When a surface Al atom (bonded to 5 O; 1.4 Å below the adsorbate-free surface's top heavy atom) beside intact adsorbed TaCl5 on hydroxyl-terminated α-Al2O3(0001) at a bridging OH coverage of 15.3 nm⁻² (adsorbed at an areal density of 0.73/nm²) is calculated with r2SCAN on r2SCAN+rVV10 geometries (remark: a bond of the surface opens), the Bader charge on Al in the ground state is 2.50 e and the net Bader charge of the core-ionized aluminum atom, core-hole charge included is 2.96 e.